Computed values

| crystal | system | functional | remark | ²⁷Al isotropic hyperfine coupling constant [MHz] | ²⁷Al dipolar hyperfine coupling b (A$_{∥}$ = a$_{iso}$ + 2b) [MHz] |
|---|---|---|---|---|---|
| α-alumina | Ag$_\text{Al}$ defect, charge 0, spin 1, about C3 symmetry, nucleus: Al with 6 O at 1.82 to 1.99 Å, 3.25 Å from the atom with the most spin, mean of 3 alike | HSE | the isotropic part lacks core polarization | -2.71 | 0.39 |
| 2H-aluminum nitride | (Zn$_\text{Al}$–Va$_\text{N}$) defect complex, charge -1, spin 1/2, about Cs symmetry, nucleus: Al with 3 N at 1.90 to 1.94 Å, 3.11 Å from the atom with the most spin, mean of 2 alike | r²SCAN on HSE06 geometries | the isotropic part lacks core polarization | 150 | 16.2 |